formula & case & theory & remark & isotropic ²⁷Al HFCC [MHz] & axial hyperfine coupling constant b of ²⁷Al with A∥ = a + 2b [MHz] \\
\hline
w-AlN & Va_Al–Va_N complex, charge +3, spin 3/2, about Cs symmetry, nucleus: Al with 4 N at 1.87 to 1.89 Å, 1.89 Å from the atom with the most spin, mean of 2 alike, the higher in isotropic coupling's size of 2 such & HSE06 & a state with opposed spins is lower; the ground state is unsure; the isotropic part lacks core polarization & -9.66 & 0.30 \\